Calculated properties

## ZrRhZn (Pnma)
the learned potential PET-MAD, at its own relaxed structure and not DFT's results
volume V after geometry optimisation with a machine-learned force field: 16.81 Å³ per atom
MLFF-predicted E_form after MLFF relaxation: -0.683 eV/atom
machine-learned force field energy above the hull of competing phases at MLFF-optimised geometries: 51 meV per atom